compound & symmetry & case & method & remark & theoretical band gap Eg [eV] \\
\hline
Bi5SbSe4Te5 & Cm & +2.4% biaxial strain in the (001) plane & PBE+D3 & doubtful: the gap is so narrow that the bands may be crossed or inverted & 0.12 \\